Simulation summary

formula, symmetry, system, functional, remark, result
tetragonal AgCu₂I₂Br₂, No. 111, 2 + 2 superlattice, DFT-PBEsol, -, mean atomic volume 28.3 Å^3/atom
hexagonal AgCu₆In, No. 187, -, DFT (LDA), doubtful: it includes the strain energy of another functional's geometry, formation energy 0.04 eV/atom
Sc6Ru4FeCo, P4/mmm, 2 + 2 superlattice, DFT-HSE06, -, net magnetic moment μ 0.23 Bohr magnetons per atom
FeB-type TiB, -, -, vdW-DF2, -, average DOS within approximately ±0.4 eV of the Fermi level 0.575 states/eV per atom
PbSe2, Pnnm, -, DFT-PBEsol, -, strong optical absorption onset E_onset at 10 μm⁻¹ 0.673 eV; reflectance at 589 nm 37.40 %; refractive index at a wavelength of 589 nm 3.463; optical constant k at λ = 589 nm 1.486; refractive index at a wavelength of 193 nm 0.927; optical constant k at λ = 193 nm 1.967
orthorhombic CuHg₂GaSe₂S₂, No. 42, 1 + 1 superlattice, optB88-vdW, -, calculated energy band gap 0.00 eV
cubic MgTiIrZn, No. 216, -, SG4, -, mean atomic volume 14.9 Å^3/atom
tetragonal Mg₂LiY, No. 123, 3 + 3 superlattice, MACE-MPA-0 (machine-learned potential), -, mean atomic volume 24.3 Å^3/atom